Simulation summary

[a mean-field microkinetic model on RPBE//rev-vdW-DF2 (worse than guessing on published processes)] thermal ALD of Rh on Rh(100) from RhCp(CO)2, then O2, then H2, doses: 10 Pa for 2 s then 100 Pa for 10 s then 100 Pa for 10 s, with 5 s purges (remark: this model missed its lab check; the precursor already loosens a ligand as it lands; the model has no sink for the precursor's carbon, so any that stays limits growth; saturation is unsure, as dense layers rebuild the surface; no growth of Rh; that may be false, as this functional puts deposition too far uphill): net Rh loading per cycle at T = 100 °C = 0.00 atoms/nm²